Calculated properties

* ZrSSe-on-SnSe2 bilayer, with the ZrSSe layer ordered S-Zr-Se upward, going from AbC AcB to AbC BaC stacking by sliding, atomic planes listed from the bottom, A/B/C for anions, layers strained to share one in-plane unit cell: rev-vdW-DF2 (remark: not checked against measurements) a-axis lattice constant 3.772 angstrom, electrostatic potential step change (top − bottom, in vacuum) -11.9 mV, switchable 2D polarization (half the absolute change in out-of-plane dipole moment per unit area) 0.053 pC/m
* rock salt Al0.67Sc0.33N with Zn on 8.33% of the cation sites and Si on 8.33% of the cation sites, stress-free, one quasi-random Al24Sc16Si4Zn4N48 cell: DFT (PBEsol) (remark: the same calculation in HSE06 missed its lab check) computed band gap (counting any defect levels) 0.70 eV